{"compound": "trigonal intermetallic Nb2W3Cr4", "space_group": "No. 164", "method": "SevenNet-0 (machine-learned potential)", "wavenumber of the lowest-lying optical phonon at the Brillouin zone centre (negative if imaginary) [1/cm]": 69.00}
{"compound": "tetragonal intermetallic V4Pd", "space_group": "No. 139", "method": "r2SCAN meta-GGA", "wavenumber of the lowest-lying optical phonon at the Brillouin zone centre (negative if imaginary) [1/cm]": 84.73}
{"compound": "hexagonal AsBe2K2P", "space_group": "No. 187", "method": "N12", "wavenumber of the lowest-lying optical phonon at the Brillouin zone centre (negative if imaginary) [1/cm]": 72.72}
{"compound": "BaLaCuSe4", "space_group": "I4mm", "method": "MACE-MPA-0 (machine-learned potential)", "wavenumber of the lowest-lying optical phonon at the Brillouin zone centre (negative if imaginary) [1/cm]": 53.26}